## amorphous indium zinc oxide with an atomic In:Zn ratio of 1:5, O atom (bonded to 1 In and 3 Zn; 3.80 Å from the defect) at an O vacancy (charge 0; the missing O was bonded to 2 In and 2 Zn; nearest metals In at 1.7 Å, Zn at 1.9 Å, Zn at 2.1 Å, In at 2.9 Å and Zn at 3.2 Å)
r²SCAN results
remark: such values missed their lab check; a learned potential made the glass; it may ionize in a larger cell
¹⁷O QCC (C_Q): 2.62 MHz
quadrupolar asymmetry: 0.75

## Tm-doped tetragonal (P42/nmc) Hf0.5Zr0.5O2 with Tm on 12.5% of cation sites and compensating vacancies on 3.12% of O sites, fully relaxed, single Hf14Zr14Tm4O62 SQS
HSE06 on r2SCAN+rVV10 geometries results
remark: not checked against measurements; 4f levels left out
calculated E_g (counting any defect levels): 5.59 eV

## reaction Rh(acac)(cod)* → Rh(cod)* + acac* on Rh(211) precovered with 11.2 B per nm², 1.78 nm² cell, acac: acetylacetonate, cod: 1,5-cyclooctadiene
harmonic transition-state theory on optB88-vdW//rev-vdW-DF2 results
remark: the same calculation in rev-vdW-DF2 missed its lab check on clean surfaces' barriers; the surface itself rearranges; may be too fast, as any rise to the separated fragments isn't counted
log10 of the forward rate constant in s⁻¹ at 200 °C: 8.4
log10 of the forward rate constant in s⁻¹ at 300 °C: 9.2
log10 of the forward rate constant in s⁻¹ at 400 °C: 9.8

## rutile GeO2 [P42/mnm], F on O's site next to Si on Ge's site, charge +1, atom: F with 2 Ge at 2.01 Å, 1 Si at 2.10 Å and 5 O at 2.42 to 2.58 Å, part of the defect
r²SCAN results
ground-state partial charge on fluorine from Bader analysis: -0.80 e

## Si2H6(ads) → SiH3SiH2(ads) + H(ads) on NbSi2(10-12) (Si termination, F precoverage 16.3 nm⁻²), cell cross-section 1.53 nm^2
optB88-vdW//rev-vdW-DF2 results
remark: the same calculation in rev-vdW-DF2 missed its lab check on clean surfaces' barriers; the layer has a lower arrangement that the search missed; the surface itself rearranges; the layer rearranges into a higher form than its reference, and a lower one may exist; may include a further rebuilding of the surface; it binds differently on the clean surface
transition-state destabilisation relative to the clean surface, both energies referenced to the gas (positive = less stable): 2.07 eV

## Co [No. 225], shear plane (111), shear direction [11-2], remaining stresses zero
PBEsol results
d(Co–Co) (most elongated Co–Co bond, shear strain γ = 0%): 2.452 angstrom
d(Co–Co) (most elongated Co–Co bond, shear strain γ = 1.4%): 2.467 angstrom
d(Co–Co) (most elongated Co–Co bond, shear strain γ = 3.5%): 2.489 angstrom
d(Co–Co) (most elongated Co–Co bond, shear strain γ = 7%): 2.527 angstrom

## monoclinic HfO2 [No. 14], sulfur-for-oxygen substitution next to a vacant hafnium site, charge -1, spin 1/2, on the O site with 3 Hf at a mean 2.08 Å, about C1 symmetry, nucleus: O with 3 Hf at 2.05 to 2.10 Å, 2.76 Å from the atom with the most spin
PBEsol on HSE06 geometries results
remark: this charge is never the stable one
¹⁷O Fermi contact term: -7.02 MHz
anisotropic part b of the ¹⁷O hyperfine interaction (A∥ = a_iso + 2b): -2.19 MHz
¹⁷O nuclear quadrupole coupling e²Qq/h: 1.24 MHz
net unpaired spin inside the atomic Voronoi polyhedron: 0.016 electrons

## single Ta atom adsorbed at the B step edge (triangular microfacet) of Pt(111)
transition-state theory on RPBE with PBEsol's prefactor results
remark: the same calculation in r2SCAN+rVV10 missed its lab check on barriers; the adatom is metastable, as it's lower once it enters or rearranges the surface; the program warned about an electronic state
hop frequency per pathway for crossing the descending step at 25 °C: 0.013 s⁻¹
hop frequency per pathway for crossing the descending step at 100 °C: 9.6 s⁻¹
hop frequency per pathway for crossing the descending step at 250 °C: 19000 s⁻¹
hop frequency per pathway for crossing the descending step at 400 °C: 1.2e+06 s⁻¹